Computed values

Crystal & Space group & System & Functional & Result \\
\hline
SnNi$_{2}$U$_{2}$ & P4/mbm & - & r2SCAN & density of electronic states g(E) within roughly 0.4 eV on either side of the Fermi level 1.268 states/eV per atom; spin polarisation in the vicinity of the Fermi level 41.15 %; maximum spin magnetic moment on a single atom 1.011 Bohr magnetons \\
CeCoGe3 & I4mm & (100) surface, 8.5 Å film & PBEsol & net magnetic moment μ 0.04 Bohr magnetons per atom \\
BiCdBaF(100) slab & P4/nmm & d$_{slab}$ = 9.3 Å & r2SCAN+D3(BJ) & electron affinity 2.20 eV \\
CuSrSi$_{3}$ & I4mm & neutral vacancy on the Sr sublattice, calculated in a cell of 25 atoms & HSE06 & density of electronic states g(E) within roughly 0.4 eV on either side of the Fermi level 0.241 states/eV per atom \\